According to DFT (r2SCAN), barium aluminum tantalate (#166) has a mean on-site interatomic force constant (IFC) for Ba of 112 N/m, a mean on-site interatomic force constant (IFC) for Al of 273 N/m, a mean on-site interatomic force constant (IFC) for Ta of 547 N/m and a mean on-site interatomic force constant (IFC) for O of 199 N/m. According to r2SCAN+rVV10, WMoSe3S (P-6m2) has a mean on-site interatomic force constant (IFC) for W of 385 N/m, a mean on-site interatomic force constant (IFC) for Mo of 366 N/m, a mean on-site interatomic force constant (IFC) for Se of 201 N/m and a mean on-site interatomic force constant (IFC) for S of 209 N/m. According to DFT (r2SCAN), N8 Si5 Sr2 (#31) has a mean on-site interatomic force constant (IFC) for Sr of 99 N/m, a mean on-site interatomic force constant (IFC) for Si of 578 N/m and a mean on-site interatomic force constant (IFC) for N of 395 N/m. At the r2SCAN+rVV10 level, monoclinic germanium monoarsenide shows a mean on-site interatomic force constant (IFC) for Ge of 189 N/m and a mean on-site interatomic force constant (IFC) for As of 148 N/m. According to DFT (r2SCAN), Ca2 F1 P1 (#59) has a mean on-site interatomic force constant (IFC) for Ca of 95 N/m, a mean on-site interatomic force constant (IFC) for P of 96 N/m and a mean on-site interatomic force constant (IFC) for F of 71 N/m. At the r2SCAN+rVV10 level, As1 Ba4 Bi1 O1 (#107) shows a mean on-site interatomic force constant (IFC) for Ba of 61 N/m, a mean on-site interatomic force constant (IFC) for Bi of 52 N/m, a mean on-site interatomic force constant (IFC) for As of 49 N/m and a mean on-site interatomic force constant (IFC) for O of 77 N/m. At the DFT (r2SCAN) level, Cu2 Fe1 Se4 Si1 (#121) shows a mean on-site interatomic force constant (IFC) for Cu of 70 N/m, a mean on-site interatomic force constant (IFC) for Fe of 107 N/m, a mean on-site interatomic force constant (IFC) for Si of 215 N/m and a mean on-site interatomic force constant (IFC) for Se of 148 N/m. At the DFT (r2SCAN) level, lacunar spinel GaV₄S₈ (#216) shows a mean on-site interatomic force constant (IFC) for Ga of 181 N/m, a mean on-site interatomic force constant (IFC) for V of 201 N/m and a mean on-site interatomic force constant (IFC) for S of 158 N/m. According to DFT (r2SCAN), HgIr2S4 (Fd-3m) has a mean on-site interatomic force constant (IFC) for Hg of 69 N/m, a mean on-site interatomic force constant (IFC) for Ir of 335 N/m and a mean on-site interatomic force constant (IFC) for S of 209 N/m. At the DFT (r2SCAN) level, Cr1 N3 Zn2 (#36) shows a mean on-site interatomic force constant (IFC) for Zn of 137 N/m, a mean on-site interatomic force constant (IFC) for Cr of 481 N/m and a mean on-site interatomic force constant (IFC) for N of 235 N/m. At the DFT (r2SCAN) level, CaP2N4 (Cc) shows a mean on-site interatomic force constant (IFC) for Ca of 110 N/m, a mean on-site interatomic force constant (IFC) for P of 760 N/m and a mean on-site interatomic force constant (IFC) for N of 421 N/m. At the r2SCAN+rVV10 level, RbTaCl6 (C2/c) shows a mean on-site interatomic force constant (IFC) for Rb of 18 N/m, a mean on-site interatomic force constant (IFC) for Ta of 315 N/m and a mean on-site interatomic force constant (IFC) for Cl of 94 N/m. According to DFT (r2SCAN), Al1 Rh1 Ru1 Ti1 (#216) has a mean on-site interatomic force constant (IFC) for Ti of 200 N/m, a mean on-site interatomic force constant (IFC) for Ru of 241 N/m, a mean on-site interatomic force constant (IFC) for Rh of 220 N/m and a mean on-site interatomic force constant (IFC) for Al of 159 N/m. According to DFT (r2SCAN), Ba1 O8 P2 Pd1 (#148) has a mean on-site interatomic force constant (IFC) for Ba of 71 N/m, a mean on-site interatomic force constant (IFC) for Pd of 612 N/m, a mean on-site interatomic force constant (IFC) for P of 926 N/m and a mean on-site interatomic force constant (IFC) for O of 335 N/m. At the DFT (r2SCAN) level, Cu1 La1 O2 (#194) shows a mean on-site interatomic force constant (IFC) for La of 176 N/m, a mean on-site interatomic force constant (IFC) for Cu of 194 N/m and a mean on-site interatomic force constant (IFC) for O of 170 N/m. According to DFT (r2SCAN), Fe5 Ga1 (#65) has a mean on-site interatomic force constant (IFC) for Fe of 162 N/m and a mean on-site interatomic force constant (IFC) for Ga of 151 N/m. At the r2SCAN+rVV10 level, Bi1 Rb2 Se4 Y1 (#10) shows a mean on-site interatomic force constant (IFC) for Rb of 35 N/m, a mean on-site interatomic force constant (IFC) for Y of 108 N/m, a mean on-site interatomic force constant (IFC) for Bi of 87 N/m and a mean on-site interatomic force constant (IFC) for Se of 78 N/m. At the r2SCAN+rVV10 level, CaAg2F6 (P-1) shows a mean on-site interatomic force constant (IFC) for Ag of 197 N/m, a mean on-site interatomic force constant (IFC) for Ca of 126 N/m and a mean on-site interatomic force constant (IFC) for F of 92 N/m. At the r2SCAN+rVV10 level, Ag2InGaTe2Se2 (C2) shows a mean on-site interatomic force constant (IFC) for Ag of 49 N/m, a mean on-site interatomic force constant (IFC) for In of 125 N/m, a mean on-site interatomic force constant (IFC) for Ga of 136 N/m, a mean on-site interatomic force constant (IFC) for Te of 122 N/m and a mean on-site interatomic force constant (IFC) for Se of 116 N/m. According to r2SCAN+rVV10, Se2 Te1 (#4) has a mean on-site interatomic force constant (IFC) for Te of 87 N/m and a mean on-site interatomic force constant (IFC) for Se of 94 N/m. At the DFT (r2SCAN) level, Ga2 O5 Zn2 (#160) shows a mean on-site interatomic force constant (IFC) for Zn of 191 N/m, a mean on-site interatomic force constant (IFC) for Ga of 281 N/m and a mean on-site interatomic force constant (IFC) for O of 229 N/m. According to DFT (r2SCAN), KBe2B3O7 (C2/c) has a mean on-site interatomic force constant (IFC) for K of 46 N/m, a mean on-site interatomic force constant (IFC) for Be of 269 N/m, a mean on-site interatomic force constant (IFC) for B of 669 N/m and a mean on-site interatomic force constant (IFC) for O of 417 N/m. At the DFT (r2SCAN) level, RbDyO2 (R-3m) shows a mean on-site interatomic force constant (IFC) for Rb of 54 N/m, a mean on-site interatomic force constant (IFC) for Dy of 227 N/m and a mean on-site interatomic force constant (IFC) for O of 127 N/m. According to r2SCAN+rVV10, AuF (Pnma) has a mean on-site interatomic force constant (IFC) for Au of 264 N/m and a mean on-site interatomic force constant (IFC) for F of 102 N/m.